At the MACE-MPA-0 (machine-learned potential) level, tetragonal Rh4MnSr2Sb3 (space group P-4m2) (remark: not the ground state) shows an elastic tensor component C44 of 36.78 GPa and a ν_H of 0.339.

According to DFT-HSE06, hexagonal Al4BaO7 (space group P63/m) has an elastic tensor component C44 of 88.48 GPa, a ν_H of 0.263, a longitudinal acoustic velocity (polycrystalline average) of 8.249 km/s, a polycrystalline transverse sound velocity of 4.680 km/s and an elastic-constant Debye temperature T_D of 685.8 K.

At the EAM (force field) level, TiCu2Al4 (space group R3m) shows an elastic tensor component C44 of 24.55 GPa, a ν_H of 0.342, a longitudinal acoustic velocity (polycrystalline average) of 5.227 km/s, a polycrystalline transverse sound velocity of 2.559 km/s and an elastic-constant Debye temperature T_D of 342.0 K.

According to DFT-r2SCAN, K3H2F (space group P-3m1) has an elastic tensor component C44 of 15.21 GPa, a ν_H of 0.227, a longitudinal acoustic velocity (polycrystalline average) of 4.540 km/s, a polycrystalline transverse sound velocity of 2.699 km/s and an elastic-constant Debye temperature T_D of 322.2 K.

According to DFT-PBEsol, tetragonal ScGe2TaO8 (space group I-4m2) has an elastic tensor component C44 of 88.49 GPa, a highest Gamma-point phonon wavenumber of the calculated cell of 909.9 cm⁻¹, a ν_H of 0.316, a longitudinal acoustic velocity (polycrystalline average) of 7.324 km/s, a polycrystalline transverse sound velocity of 3.796 km/s and an elastic-constant Debye temperature T_D of 565.7 K.

According to PET-OMAD-S (machine-learned potential), Al2ScCd (space group I4/mmm) has an elastic tensor component C44 of 38.90 GPa, a highest Gamma-point phonon wavenumber of the calculated cell of 302.6 cm⁻¹, a ν_H of 0.281, a longitudinal acoustic velocity (polycrystalline average) of 5.097 km/s, a polycrystalline transverse sound velocity of 2.813 km/s and an elastic-constant Debye temperature T_D of 354.7 K.

According to PET-OMat-S (machine-learned potential), HfZrTi2N4 (space group R-3m) has an elastic tensor component C44 of 162.6 GPa and a ν_H of 0.260.

At the GFN1-xTB (tight binding) level, tetragonal Al2Ga4P3As3 (space group P-4m2) shows an elastic tensor component C44 of 39.74 GPa, a ν_H of 0.265 and a hardness (Vickers, empirical estimate) of 4.915 GPa.

At the MACE-MPA-0 (machine-learned potential) level, Hf2NbSb (space group P4/mmm) shows an elastic tensor component C44 of 59.83 GPa and a ν_H of 0.295.

At the PET-OMat-S (machine-learned potential) level, rhombohedral Al2Pt4YMg (space group R-3m) shows an elastic tensor component C44 of 49.62 GPa, a ν_H of 0.335, a longitudinal acoustic velocity (polycrystalline average) of 4.038 km/s, a polycrystalline transverse sound velocity of 2.012 km/s and an elastic-constant Debye temperature T_D of 260.2 K.

At the PET-OMat-S (machine-learned potential) level, tetragonal CoIrSrB2 (space group I-4m2) shows an elastic tensor component C44 of 33.86 GPa, a ν_H of 0.242, a longitudinal acoustic velocity (polycrystalline average) of 4.850 km/s, a polycrystalline transverse sound velocity of 2.830 km/s and an elastic-constant Debye temperature T_D of 376.4 K.

According to PET-OMat-S (machine-learned potential), tetragonal GaRhZr4 (space group I422) has an elastic tensor component C44 of 36.67 GPa, a ν_H of 0.384, a longitudinal acoustic velocity (polycrystalline average) of 4.452 km/s, a polycrystalline transverse sound velocity of 1.931 km/s and an elastic-constant Debye temperature T_D of 239.1 K.

At the MACE-MPA-0 (machine-learned potential) level, trigonal HfNbCSn (space group P-3m1) shows an elastic tensor component C44 of 95.85 GPa, a ν_H of 0.272, a longitudinal acoustic velocity (polycrystalline average) of 5.440 km/s, a polycrystalline transverse sound velocity of 3.047 km/s and an elastic-constant Debye temperature T_D of 394.5 K.

According to PET-MAD-S 1.6 (machine-learned potential), rhombohedral ordered KHf0.75Ti0.25S2 (space group R-3m) has an elastic tensor component C44 of 36.67 GPa, a highest Gamma-point phonon wavenumber of the calculated cell of 329.1 cm⁻¹, an enthalpy of mixing ΔH_mix from the R-3m end members KHfS2 and KTiS2 of -11.02 meV per atom, a ν_H of 0.260, a longitudinal acoustic velocity (polycrystalline average) of 4.677 km/s and a polycrystalline transverse sound velocity of 2.664 km/s.

At the PET-OMat-S (machine-learned potential) level, rhombohedral ordered PbS0.25Se0.5Te0.25 (space group R3m) shows an elastic tensor component C44 of 34.86 GPa, a ν_H of 0.282, a longitudinal acoustic velocity (polycrystalline average) of 3.034 km/s, a polycrystalline transverse sound velocity of 1.672 km/s and an elastic-constant Debye temperature T_D of 177.5 K.

According to DFT-PBEsol, MgPbSnSe3 (space group P3m1) has an elastic tensor component C44 of 40.78 GPa, a ν_H of 0.283, a longitudinal acoustic velocity (polycrystalline average) of 3.864 km/s, a polycrystalline transverse sound velocity of 2.125 km/s and an elastic-constant Debye temperature T_D of 240.7 K.